Calculated properties

With r2SCAN, we obtain for Pd2PtCu5 (I4/mmm) an absorption cross section per particle volume (C_abs/V) for a small sphere immersed in water, 400 to 700 nm of 20 μm²/μm³ and an absorption cross section per particle volume (C_abs/V) for a small sphere immersed in water, 700 to 1350 nm of 4.2 μm²/μm³.